Computed values

At the r²SCAN+rVV10 level, bis(ethylbenzene)molybdenum adsorbed on a full inhibitor layer of (dimethylamino)trimethylsilane (bound by SiMe3(NMe2) → SiC5H14N* + ½ H2; 2.0 per nm²), less one molecule per cell, on Mo (110), bare (1.54 nm² periodic slab model) shows a d(C_ads–Mo_surf), shortest of 2.20 Å, a shortest Mo_mol···Mo_surf contact of 2.55 Å, a z-position of the precursor Mo relative to the top heavy atom of the undisturbed layer of -2.7 Å and a total Bader charge of the adsorbed molecule of -1.22 e.